Calculations on the (11-20) facet of KZnP (space group P-6m2, hexagonal) (6.0 Å thick film) with LDA yield an IP of 3.8 eV.